rev-vdW-DF2 gives the reaction N2H4* → 2 NH2* on Ru(0001) precovered with 2.0 tmm per nm² (1.02 nm² cell, tmm: trimethylenemethane) a N-N distance in the transition state (breaking bond) of 1.86 Å, a magnitude of the transition state's imaginary frequency (rigid slab) of 409 cm-1, a net Bader charge on the adsorbate in the transition state of -0.12 e and a zero-point correction to the forward barrier of -0.10 eV.
rev-vdW-DF2 gives the surface reaction (CH3)2NNH2(ads) → N(CH3)2(ads) + NH2(ads) on CO-covered Mo(110) (10.7 CO per nm²) (cell cross-section 1.12 nm^2) a N-N distance in the transition state (breaking bond) of 2.05 Å, a magnitude of the transition state's imaginary frequency (rigid slab) of 388 cm-1, a net Bader charge on the adsorbate in the transition state of -0.13 e and a zero-point correction to the forward barrier of -0.14 eV.
rev-vdW-DF2 gives the reaction NH2NH* → NH2* + NH* on Ir(100) a N-N distance in the transition state (breaking bond) of 1.95 Å, a magnitude of the transition state's imaginary frequency (rigid slab) of 336 cm-1, a net Bader charge on the adsorbate in the transition state of -0.40 e and a zero-point correction to the forward barrier of -0.10 eV.